Simulation summary

* Cs2H4AsP in Imm2: GGA-PBEsol calculated band gap 1.33 eV
* Zn-Y compound ZnY2 in P4/mmm: HSE06 calculated band gap 0.00 eV
* HfVSe4 (hafnium vanadium selenide) in P2/m: r²SCAN+D3(BJ)+SOC calculated band gap 0.00 eV
* Co-Pt compound CoPt4 in I4/m: HSE06 calculated band gap 0.00 eV